According to PET-OMat-S (machine-learned potential), rhombohedral HgMg3SeTe3 (space group R3m) has an isotropic shear modulus μ (Hill approximation) of 12.70 GPa, a Young's modulus E in the Hill approximation of 34.08 GPa, an elastic stiffness constant C11 of 57.90 GPa, an elastic stiffness constant C12 of 28.93 GPa, an elastic stiffness constant C13 of 22.46 GPa and an elastic stiffness constant C33 of 59.49 GPa. According to GFN1-xTB (tight binding), zinc-blende SiGe (space group F-43m) has an isotropic shear modulus μ (Hill approximation) of 39.29 GPa, a Young's modulus E in the Hill approximation of 100.6 GPa and an energy difference ΔE with respect to the P3m1 phase of -2.03 meV atom⁻¹. According to PET-OMAD-S (machine-learned potential), monoclinic AgIn (space group C2/m) (remark: doubtful: it relaxed to a cell whose proportions differ from the given one's by over 8%) has an isotropic shear modulus μ (Hill approximation) of 14.85 GPa, a Young's modulus E in the Hill approximation of 41.60 GPa, a Poisson's ratio from the Hill-averaged bulk and shear moduli of 0.400, a longitudinal wave velocity of the polycrystalline aggregate of 3.099 km s⁻¹, an isotropic aggregate V_S of 1.264 km s⁻¹ and a Debye temperature from elastic wave velocities of 157.2 K. At the MACE-MPA-0 (machine-learned potential) level, rhombohedral CdO6Si2Zn (space group R3) shows an isotropic shear modulus μ (Hill approximation) of 54.85 GPa, a Young's modulus E in the Hill approximation of 140.2 GPa, an elastic stiffness constant C11 of 337.2 GPa, an elastic stiffness constant C12 of 132.3 GPa, an elastic stiffness constant C13 of 36.76 GPa and an elastic stiffness constant C33 of 91.03 GPa. At the PET-OMat-S+D3(BJ) (machine-learned potential) level, rhombohedral Ga3In2P5 (space group R3m) shows an isotropic shear modulus μ (Hill approximation) of 38.40 GPa, a Young's modulus E in the Hill approximation of 97.99 GPa, an elastic stiffness constant C11 of 128.9 GPa, an elastic stiffness constant C12 of 45.86 GPa, an elastic stiffness constant C13 of 39.45 GPa and an elastic stiffness constant C33 of 149.6 GPa. According to PET-OMAD-S (machine-learned potential), hexagonal AlInZr4 (space group P-6m2) has an isotropic shear modulus μ (Hill approximation) of 45.93 GPa, a Young's modulus E in the Hill approximation of 119.4 GPa, an elastic stiffness constant C11 of 166.5 GPa, an elastic stiffness constant C12 of 92.91 GPa, an elastic stiffness constant C13 of 47.02 GPa and an elastic stiffness constant C33 of 190.6 GPa. According to PET-OMat-S (machine-learned potential), monoclinic P2Pt (space group C2/c) has an isotropic shear modulus μ (Hill approximation) of 66.40 GPa, a Young's modulus E in the Hill approximation of 169.4 GPa, a Poisson's ratio from the Hill-averaged bulk and shear moduli of 0.276, a longitudinal wave velocity of the polycrystalline aggregate of 5.082 km s⁻¹, an isotropic aggregate V_S of 2.829 km s⁻¹ and a Debye temperature from elastic wave velocities of 363.7 K. According to DFT (PBE), ZrO2 (space group P42/nmc) has an isotropic shear modulus μ (Hill approximation) of 46.43 GPa, a Young's modulus E in the Hill approximation of 127.5 GPa, an elastic stiffness constant C11 of 339.6 GPa, an elastic stiffness constant C12 of 209.2 GPa and an elastic stiffness constant C13 of 52.31 GPa. When it is measured, the Young's modulus is 200 GPa (tetragonal, ceramic). When ZrO2 (monoclinic, P21/c) is measured, the shear modulus is 97 GPa (polycrystal, extrapolated to zero porosity). At the SevenNet-l3i5 (machine-learned potential) level, orthorhombic NbRbSe3 (space group Amm2) shows an isotropic shear modulus μ (Hill approximation) of 12.03 GPa, a Young's modulus E in the Hill approximation of 33.10 GPa, a Poisson's ratio from the Hill-averaged bulk and shear moduli of 0.375, a longitudinal wave velocity of the polycrystalline aggregate of 3.536 km s⁻¹, an isotropic aggregate V_S of 1.580 km s⁻¹ and a Debye temperature from elastic wave velocities of 173.5 K. According to bond-order (force field), tetragonal CdTe2Zn (space group I-42d) has an isotropic shear modulus μ (Hill approximation) of 20.36 GPa, a Young's modulus E in the Hill approximation of 53.07 GPa, an energy difference ΔE with respect to the P3m1 phase of -15.12 meV atom⁻¹, a Poisson's ratio from the Hill-averaged bulk and shear moduli of 0.303, a longitudinal wave velocity of the polycrystalline aggregate of 3.499 km s⁻¹ and an isotropic aggregate V_S of 1.859 km s⁻¹. According to DFT (PBEsol), wurtzite AlN (space group P63mc) has an isotropic shear modulus μ (Hill approximation) of 119.8 GPa, a Young's modulus E in the Hill approximation of 300.2 GPa, an elastic stiffness constant C11 of 381.3 GPa, an elastic stiffness constant C12 of 137.7 GPa and an elastic stiffness constant C13 of 107.5 GPa. Experiment gives it a shear modulus of 126 GPa (ceramic, hot-pressed), a Young's modulus of 310 GPa (ceramic, 99.8% purity), a C11 of 410 GPa (wurtzite, 300 K), a C12 of 148.5 GPa (single crystal, ultrasonic pulse-echo) and a C13 of 99 GPa. At the PET-MAD-S 1.6 (machine-learned potential) level, MoSiC2 (space group P-4m2) shows an isotropic shear modulus μ (Hill approximation) of 56.07 GPa, a Young's modulus E in the Hill approximation of 153.3 GPa, an elastic stiffness constant C11 of 272.9 GPa, an elastic stiffness constant C12 of 125.2 GPa, an elastic stiffness constant C13 of 169.7 GPa and an elastic stiffness constant C33 of 260.3 GPa. According to PET-OMAD-S (machine-learned potential), Ti3AlN4 (space group P3m1) has an isotropic shear modulus μ (Hill approximation) of 78.35 GPa, a Young's modulus E in the Hill approximation of 208.1 GPa, an elastic stiffness constant C11 of 322.2 GPa, an elastic stiffness constant C12 of 135.1 GPa, an elastic stiffness constant C13 of 159.4 GPa and an elastic stiffness constant C33 of 265.9 GPa. At the MACE-MPA-0 (machine-learned potential) level, orthorhombic B4InTa (space group Pmmm) shows an isotropic shear modulus μ (Hill approximation) of 68.20 GPa and a Young's modulus E in the Hill approximation of 184.1 GPa. According to DFT (PBEsol), orthorhombic F9InSc2 (space group Cmmm) has an isotropic shear modulus μ (Hill approximation) of 39.97 GPa, a Young's modulus E in the Hill approximation of 105.2 GPa, a Poisson's ratio from the Hill-averaged bulk and shear moduli of 0.316, a longitudinal wave velocity of the polycrystalline aggregate of 6.915 km s⁻¹ and an isotropic aggregate V_S of 3.588 km s⁻¹. At the PET-OMat-S (machine-learned potential) level, Heusler Co2GaMn (space group Fm-3m) shows an isotropic shear modulus μ (Hill approximation) of 101.4 GPa, a Young's modulus E in the Hill approximation of 260.0 GPa, an elastic stiffness constant C11 of 278.6 GPa, an elastic stiffness constant C12 of 158.4 GPa, an elastic stiffness constant C44 of 144.1 GPa and a Poisson's ratio from the Hill-averaged bulk and shear moduli of 0.282. According to PET-MAD-S 1.6 (machine-learned potential), CaF2-type NiSi2 has an isotropic shear modulus μ (Hill approximation) of 85.67 GPa, a Young's modulus E in the Hill approximation of 219.5 GPa, an elastic stiffness constant C11 of 262.4 GPa, an elastic stiffness constant C12 of 119.2 GPa, an elastic stiffness constant C44 of 96.59 GPa and a Poisson's ratio from the Hill-averaged bulk and shear moduli of 0.281. According to SevenNet-l3i5 (machine-learned potential), trigonal GaInN3Sc (space group P3m1) has an isotropic shear modulus μ (Hill approximation) of 49.69 GPa, a Young's modulus E in the Hill approximation of 136.8 GPa, an elastic stiffness constant C11 of 282.1 GPa, an elastic stiffness constant C12 of 159.3 GPa, an elastic stiffness constant C13 of 113.5 GPa and an elastic stiffness constant C33 of 326.3 GPa. According to PET-OMat-S (machine-learned potential), monoclinic Ge2NiPt3Si2 (space group Pm) has an isotropic shear modulus μ (Hill approximation) of 48.52 GPa, a Young's modulus E in the Hill approximation of 130.6 GPa, a Poisson's ratio from the Hill-averaged bulk and shear moduli of 0.346, a longitudinal wave velocity of the polycrystalline aggregate of 4.250 km s⁻¹, an isotropic aggregate V_S of 2.063 km s⁻¹ and a Debye temperature from elastic wave velocities of 277.5 K. According to MACE-MPA-0 (machine-learned potential), monoclinic CGe2OS (space group Cc) has an isotropic shear modulus μ (Hill approximation) of 29.56 GPa and a Young's modulus E in the Hill approximation of 72.22 GPa. At the rev-vdW-DF2 level, trigonal SSeZr (space group P-3m1) shows an isotropic shear modulus μ (Hill approximation) of 24.43 GPa, a Young's modulus E in the Hill approximation of 59.46 GPa, an elastic stiffness constant C11 of 117.3 GPa, an elastic stiffness constant C12 of 22.61 GPa, an elastic stiffness constant C13 of 9.41 GPa and an elastic stiffness constant C33 of 41.03 GPa. At the MACE-MPA-0 (machine-learned potential) level, trigonal Cu2GaO4Sc (space group P-3m1) shows an isotropic shear modulus μ (Hill approximation) of 45.51 GPa, a Young's modulus E in the Hill approximation of 122.3 GPa, an elastic stiffness constant C11 of 184.9 GPa, an elastic stiffness constant C12 of 76.50 GPa, an elastic stiffness constant C13 of 89.39 GPa and an elastic stiffness constant C33 of 347.1 GPa. According to PET-OMat-S (machine-learned potential), monoclinic N4PbSi2 (space group P2_1/m) has an isotropic shear modulus μ (Hill approximation) of 59.42 GPa, a Young's modulus E in the Hill approximation of 158.3 GPa, a Poisson's ratio from the Hill-averaged bulk and shear moduli of 0.332, a longitudinal wave velocity of the polycrystalline aggregate of 6.427 km s⁻¹, an isotropic aggregate V_S of 3.224 km s⁻¹ and a Debye temperature from elastic wave velocities of 454.9 K. According to RPBE, SnZrO3 (space group Pm-3m) has an isotropic shear modulus μ (Hill approximation) of 71.77 GPa, a Young's modulus E in the Hill approximation of 185.2 GPa, an elastic stiffness constant C11 of 268.0 GPa, an elastic stiffness constant C12 of 86.85 GPa and an elastic stiffness constant C44 of 61.39 GPa. At the DFT (PBE) level, tetragonal Hg4STe3 (space group P-4m2) (remark: doubtful) shows an isotropic shear modulus μ (Hill approximation) of 11.63 GPa, a Young's modulus E in the Hill approximation of 31.59 GPa, an elastic stiffness constant C11 of 57.25 GPa, an elastic stiffness constant C12 of 22.96 GPa, an elastic stiffness constant C13 of 31.84 GPa and an elastic stiffness constant C33 of 46.30 GPa. According to MACE-MPA-0 (machine-learned potential), monoclinic GeNi4Si3 (space group P2_1) has an isotropic shear modulus μ (Hill approximation) of 69.58 GPa, a Young's modulus E in the Hill approximation of 181.9 GPa, a Poisson's ratio from the Hill-averaged bulk and shear moduli of 0.307, a longitudinal wave velocity of the polycrystalline aggregate of 6.190 km s⁻¹, an isotropic aggregate V_S of 3.268 km s⁻¹ and a Debye temperature from elastic wave velocities of 469.0 K. According to MACE-MPA-0 (machine-learned potential), triclinic Hf3O8Zr (space group P-1) (P-1 order with 46% unlike pairs) has an isotropic shear modulus μ (Hill approximation) of 88.69 GPa, a Young's modulus E in the Hill approximation of 232.2 GPa, a highest zone-center phonon frequency of the computed cell of 711.8 1/cm, an energy relative to the P1 ordering with 50% unlike pairs of 0.280 meV atom⁻¹, a Poisson's ratio from the Hill-averaged bulk and shear moduli of 0.309 and a longitudinal wave velocity of the polycrystalline aggregate of 6.046 km s⁻¹. At the PET-MAD-S 1.6 (machine-learned potential) level, monoclinic Al4Ga4P7Sb (space group Pm) shows an isotropic shear modulus μ (Hill approximation) of 44.62 GPa and a Young's modulus E in the Hill approximation of 111.7 GPa. According to PET-OMat-S (machine-learned potential), rhombohedral AlGaPSb (space group R3m) has an isotropic shear modulus μ (Hill approximation) of 33.44 GPa, a Young's modulus E in the Hill approximation of 84.18 GPa, an elastic stiffness constant C11 of 110.8 GPa, an elastic stiffness constant C12 of 35.04 GPa, an elastic stiffness constant C13 of 27.46 GPa and an elastic stiffness constant C33 of 121.7 GPa. At the DFT (PBE) level, cubic O6PbSrTi2 (space group Fm-3m) shows an isotropic shear modulus μ (Hill approximation) of 99.05 GPa, a Young's modulus E in the Hill approximation of 249.4 GPa, an elastic stiffness constant C11 of 297.9 GPa, an elastic stiffness constant C12 of 109.6 GPa and an elastic stiffness constant C44 of 102.5 GPa. At the SevenNet-0 (machine-learned potential) level, In4Ga2PAs5 (space group C2) shows an isotropic shear modulus μ (Hill approximation) of 20.51 GPa and a Young's modulus E in the Hill approximation of 53.81 GPa. According to PBE+D4, trigonal In4SSe2Te (space group P3m1) has an isotropic shear modulus μ (Hill approximation) of 14.67 GPa, a Young's modulus E in the Hill approximation of 37.56 GPa, an elastic stiffness constant C11 of 61.64 GPa, an elastic stiffness constant C12 of 20.34 GPa and an elastic stiffness constant C13 of 14.47 GPa.